First-principles data

When PbSnAs₂ (space group R3m) is calculated with PBEsol+D3(BJ) (remark: doubtful: it includes the strain energy of another functional's geometry), the formation energy per atom is 0.2 eV/atom.

When NbMoS2Se2 (space group P-6m2) is calculated with PBE+D3(BJ), the formation energy per atom is -0.9 eV/atom.

When ordered In₀.₇₅Ga₀.₂₅Bi (space group P4̄3m) is calculated with PET-MAD-S 1.6 (machine-learned potential), the formation energy per atom is -0.1 eV/atom.

When Sn₄GeC₃ (space group P4̄3m) is calculated with MACE-MPA-0 (machine-learned potential), the formation energy per atom is 0.7 eV/atom.